Computed values

## gaseous IBr, name: iodine monobromide
binary-encounter-Bethe (BEB) theory on Hartree-Fock orbitals with an ωB97M-V threshold results
remark: not checked against measurements
total electron ionization cross section at 70 eV: 9.21 Å²
total electron ionization cross section at 100 eV: 8.46 Å²
total electron ionization cross section at 200 eV: 6.18 Å²
total electron ionization cross section at 500 eV: 3.40 Å²
total electron ionization cross section at 1000 eV: 2.00 Å²

## alpha-GeSe (space group Pnma), C in an interstitial position
r2SCAN+rVV10 results
nearest-neighbor C-Se distance (charge state +2): 1.94 Å
nearest-neighbor C-Se distance (charge state +1): 1.94 Å
nearest-neighbor C-Se distance (charge state 0): 1.94 Å
nearest-neighbor C-Se distance (charge state -1): 1.91 Å
nearest-neighbor C-Se distance (charge state -2): 1.93 Å

## decomposition of surface-bound CH3O to HCHO* and H* on Ru/Si-terminated CsCl-type RuSi (110)
rev-vdW-DF2 results
remark: not checked against measurements
reaction energy at infinite separation of the adsorbed species: 0.52 eV

## monoanion [Ge(OH)5]⁻ in water solution, trigonal bipyramidal, S = 0
ωB97M-V/SMD//B3LYP-D4 with no outer waters results
E_HOMO: -10.426 eV
lowest virtual orbital energy ε_L (possibly a diffuse state): 0.683 eV
solvation free energy (continuum model): -310.9 kJ/mol
dipole moment (origin at the center of mass): 5.75 D

## HfZrO4 (space group Pc), pair made of a C atom occupying an O lattice site and H in an interstitial position, polar orthorhombic phase, Hf and Zr in alternate (001) planes, charge 0, spin 1/2, on the O site with 2 Hf and 1 Zr at a mean 2.11 Å, about C1 symmetry, nucleus: H with 1 C at 1.10 Å, 1 Zr at 2.43 Å and 2 Hf at 2.48 to 2.54 Å, part of the defect, 1.1 Å from the atom with the most spin
DD-PBE0 on HSE06 geometries results
remark: this charge is never the stable one
isotropic component of the ¹H hyperfine tensor: -19.0 MHz
T(¹H) (A∥ = A_iso + 2T): -15.6 MHz
net unpaired spin inside the atomic Voronoi polyhedron: 0.058 electrons

## ZnS (space group F-43m), CTB on (111), rotation-type twin
LDA on r2SCAN geometries results
−eΔφ across the fault, going toward the cation face (φ = electrostatic potential): 0.002 eV

## one Zr atom on a free-standing octahedral (1T) SnS2 monolayer missing one S atom from its upper face
RPBE on r2SCAN+rVV10 geometries results
remark: the same calculation in r2SCAN+rVV10 missed its lab check; a lower state that displaces an atom of the sheet isn't counted
binding energy at the most stable site, relative to the free atom (positive = bound): 8.71 eV
ΔE at the most stable site, relative to an adatom on the defect-free sheet: -2.73 eV

## W_6 cluster on the bare buckled-dimer Si(100) surface in its p(2×2) cell, lowest total energy among the structures sampled, no cluster-surface reaction
DFT (PBEsol) results
remark: the same calculation in r2SCAN+rVV10 missed its lab check; may include a change of the surface itself; an atom lies within the surface; a larger cell may hold a lower, longer shape; rests on an intact structure that is metastable against reacting with the surface
ΔE for detaching one adatom to infinite separation on the surface: 2.06 eV

## aqueous conversion of [Ce(H3SiO4)(H2O)7]²⁺ (dodecahedral, doublet, ligand bound by 1 O, protonated at O ×3) to [Ce(H3SiO4)(H2O)8]²⁺ (capped square antiprismatic, doublet, ligand bound by 1 O, protonated at O ×3), balanced by liquid water; ligand, in any protonation state: silicate
ωB97M-V/SMD//B3LYP-D4 with no outer waters results
remark: not checked against measurements
standard Gibbs energy difference (products − reactants) at 25 °C: 13.8 kJ/mol

## fluorinated wz-ZnO(10-10), 11.9 F nm⁻², reaction Zn* + 2 F* + 2 CF3COOH(g) → Zn vacancy + Zn(CF3COO)2(g) + 2 HF(g) at a top Zn atom (originally bonded to 4 F and 1 O), periodic surface cell, 1.34 nm² in area
ωB97M-V//r2SCAN+rVV10 results
remark: r2SCAN+rVV10 missed its lab check on which materials etch; the surface is metastable, as it has a lower form
overall energy of reaction per atom etched: 2.20 eV

## atomic N adsorbed on hydroxylated α-Al2O3(0001), with 15.3 bridging OH per nm², coverage 0.73 per nm²
r2SCAN+rVV10 results
remark: at best metastable, as a reacted form is lower in r2SCAN+rVV10
Bader charge on the adsorbate (net, positive for electron loss): -0.02 e
vacuum level shift upon adsorption: 0.07 eV
absolute Hirshfeld spin moment of the adsorbate: 2.90 Bohr magnetons

## BC* dissociation into B* and C* on the Si-terminated TaSi2(10-12) surface
harmonic transition-state theory on optB88-vdW//rev-vdW-DF2 results
remark: the same calculation in rev-vdW-DF2 missed its lab check on barriers; the surface itself rearranges
common logarithm of the rate constant of the back reaction in s⁻¹ per site, at 300 °C and unit coverages: 3.7

## AlMe3 adsorbed on amorphous SiO2 with 4.1 Si-CH3 per nm², coverage 0.69 per nm², intact
CCSD(T)-corrected RPA+rSE//r2SCAN+rVV10 results
remark: not checked against measurements; one small patch, and a learned potential made the glass; counts from the monomer, though the vapour can be largely dimers; at best metastable, as a reacted form is lower in r2SCAN+rVV10
energy of adsorption, negative when adsorption is favorable: -0.74 eV

## gas-phase dissociative electron attachment e⁻ + Si(O)MeCl → SiOCl + CH3⁻
r2SCAN-D4//ωB97X-D3(BJ) results
remark: not checked against measurements
thermodynamic threshold (T = 0 K): 3.50 eV

## the reaction Ir(acac)2* + O* → Ir(acac)* + CH3C(O)2CHC(CH3)O* on Ir(211), acac: acetylacetonate
rev-vdW-DF2 results
remark: the barrier may be far too high, as the path may not begin at the reactant's lowest pose
d(Ir–O) at the transition state for the bond being cleaved: 2.36 Å
C-O bond length in the transition state (forming bond): 1.97 Å
abs(ν_imag) at the TS, rigid slab: 203 cm-1
net Bader charge of the adsorbate at the transition state: -1.31 e
ZPE difference between transition state and initial state: -0.04 eV

## amorphous Si2N2O with 1.7 NH2, 3.4 OH and 3.4 NH per nm², reaction N-H* + SiH4 → N-SiH3* + H2, 1.18 nm² cell
ωB97M-V//r2SCAN+rVV10 with a CCSD(T) cluster correction results
remark: r2SCAN+rVV10 missed its lab check on barriers; its edge-sharing tetrahedra may be unusually reactive; one patch of a glass that a learned potential made; the slab has a lower form
energy of the transition state with respect to the separated reactants: 1.40 eV

## GaN, pair made of a B atom occupying a Ga lattice site and the N self-interstitial, charge +2, spin 1/2, about Cs symmetry, nucleus: N with 1 N at 1.39 Å and 2 Ga at 2.00 to 2.01 Å, 1.39 Å from the atom with the most spin, mean of 2 alike
DD-PBE0 on HSE06 geometries results
¹⁴N isotropic hyperfine coupling constant: 2.06 MHz
¹⁴N anisotropic hyperfine constant b (A∥ = a + 2b): 7.01 MHz
¹⁴N quadrupole coupling constant e²qQ/h: 4.53 MHz
net unpaired spin inside the atomic Voronoi polyhedron: 0.121 electrons

## reaction CoCl* → Co* + Cl* on Si-terminated CoSi2(111) precovered with 16.1 Si per nm², slab area 1.12 × 10⁻¹⁴ cm² per cell
harmonic transition-state theory on RPBE//rev-vdW-DF2 results
log10 k_fwd (s⁻¹) at 200 °C: 8.7
log10 k_fwd (s⁻¹) at 300 °C: 9.4
log10 k_fwd (s⁻¹) at 400 °C: 9.9
common logarithm of the rate constant of the back reaction in s⁻¹ per site, at 300 °C and unit coverages: 9.7

## V_O defect in the interface region of a-Al2O3 on a-SiO2, 1.2 Å from interface 1 on the amorphous Al2O3 side
HISS results
remark: one site in one model; shallow levels aren't counted; a nearby site is lower; a lower state of another sort isn't counted; includes a wider rearrangement of the stack; a lower structure may be missing
energetically favored charge state with the Fermi level at the top of the valence band of amorphous Al2O3: 2 e
most stable charge state when E_F lies at the CBM of a-Al2O3: 0.00 e

## substitutional In at the B site with an adjacent H adatom in a freestanding h-BN monolayer
hybrid DFT (HSE06) results
remark: such sites, shapes and spins missed their lab check
In–N bond length to the nearest neighbor (q = 0): 2.08 Å
In Bader charge, charge state 0: 1.15 e
H–N bond length to the nearest neighbor (q = 0): 1.01 Å
H Bader charge, charge state 0: 0.44 e
N_↑ − N_↓ (q = -1): 0.0 Bohr magnetons
In–N bond length to the nearest neighbor (q = -1): 2.25 Å

## substitutional Ni at the Mo site 0.1 Å below the Mo/Si-terminated (110) surface of tetragonal MoSi2
r2SCAN+rVV10 on rescaled rev-vdW-DF2 geometries results
remark: the same calculation in rev-vdW-DF2 missed its lab check on pure metals
formation energy of substitutional Ni with respect to elemental solid Mo and ferromagnetic bulk Ni: -0.55 eV
E_seg (vs. equivalent site 4.6 Å deep, negative when this site is preferred): -3.00 eV

## bare monoclinic HfO2(-111), one impact of a neutral 25 eV H atom, incident along the normal, on a line that passes 0.80 Å from O 1.2 Å below the top and 1.59 Å from Hf 1.2 Å below the top, slab at 0 K, depths below the host's highest atom, negative above it
r2SCAN molecular dynamics results
remark: one trajectory, not a mean
projectile–nearest-atom separation at 0.1 fs: 3.15 Å
projectile–nearest-atom separation at 1 fs: 2.76 Å
projectile–nearest-atom separation at 1.9 fs: 2.22 Å
projectile–nearest-atom separation at 2.9 fs: 1.65 Å
projectile–nearest-atom separation at 3.8 fs: 1.14 Å
projectile–nearest-atom separation at 4.7 fs: 0.83 Å

## Al2O3/Ge(001) interface, mean line of the regular Al atoms inside the amorphous Al2O3 in a stack
HSE06 ΔSCF results
remark: one small model of the interface
Al 2p core-level binding energy referenced to the Ge VBM, calibrated against one measured line: 74.20 eV

## interstitial Cl in amorphous In-Zn oxide (In:Zn = 1:3), charge -1, as a chloride ion, with Cl bonded to Zn at 2.42 Å, Zn at 2.48 Å, Zn at 2.49 Å, Zn at 2.65 Å
DFT (r2SCAN) results
remark: a learned potential made the glass
highest harmonic wavenumber of the defect with the host atoms frozen: 243 cm-1
Bader charge q_Bader of that Cl: -0.68 e